First-principles data

Formula  Space group  System  Functional  Lowest optical phonon frequency at Γ (imaginary shown as negative) [cm-1]  Average electronic part of the relative permittivity  Direction-averaged n(0)
strontium nitride bromide  R-3m  lattice fixed to that of Ba2NBr  DFT (PBEsol)  38.53  4.947  2.224
Mg4ZrSnO8  P2/m  -  DFT (PBEsol)  100.3  3.704  1.925